We ran r²SCAN on the aluminum vacancy on the aluminum/copper-terminated (20-1) face of CuAl in the C2/m structure (ideal cut, cell with β = 125°) (remark: not checked against measurements; a lower form of the defect may exist; another, rearranged cut of this plane is lower; this ideal face wouldn't be stable in equilibrium) and found that its effective formation energy (against the bulk, stoichiometric crystal at 300 °C) is 1.01 eV.